DFT results

triclinic F2 Mg1 Mn1 O8 P2 V1 (space group P1) / r2SCAN+U / mean Mg Bader volume 5.0 Å3 / mean Mn Bader volume 8.0 Å3 / mean V Bader volume 7.8 Å3 / mean P Bader volume 2.8 Å3 / mean O Bader volume 15.3 Å3 / mean F Bader volume 13.8 Å3
rhombohedral La8 P3 S1 Te4 (space group R-3m) / r2SCAN+rVV10 / mean La Bader volume 23.6 Å3 / mean P Bader volume 32.7 Å3 / mean Te Bader volume 41.7 Å3 / mean S Bader volume 29.8 Å3